Computed values

Q: What does HSE06 hybrid DFT give for the titanium niobium aluminum carbide Ti<sub>3</sub>Nb<sub>2</sub>Al<sub>2</sub>C<sub>3</sub> [R3m, #160]?
A: The DOS near E<sub>F</sub> (about ±0.4 eV) is 0.264 states/eV per atom.